At the TASK level, Y₂Te₃ (space group Pnma, no. 62) shows a calculated energy gap of 0.79 eV.

At the DFT-HSE06 level, double perovskite TaLa₂NaO₆ shows a calculated energy gap of 5.70 eV.

At the DFT-r2SCAN level, Mn₄BaSiSb₂ (space group P4/mmm, no. 123) shows a calculated energy gap of 0.37 eV.

At the DFT-r2SCAN level, Ti5Ni11 (space group Amm2) shows a calculated energy gap of 0.00 eV.

At the DFT-HSE06 level, Cd3AsSe4Br (space group P63mc) shows a calculated energy gap of 2.43 eV.

According to r2SCAN+rVV10, HgTi4TaF4 (space group Cm) has a calculated energy gap of 0.00 eV.

At the DFT-r2SCAN level, Y₂PS (space group R3̄m, no. 166) shows a calculated energy gap of 0.00 eV.

At the r2SCAN+rVV10 level, Be₂Na₂GeSe (space group Pmma, no. 51) shows a calculated energy gap of 0.36 eV.